First-principles data

Q: What does r2SCAN+rVV10 give for C15H12N4 [P-1, no. 2]?
A: The average partial charge on carbon by Bader partitioning is 0.28 e, the average partial charge on hydrogen by Bader partitioning is 0.07 e and the average partial charge on nitrogen by Bader partitioning is -1.26 e.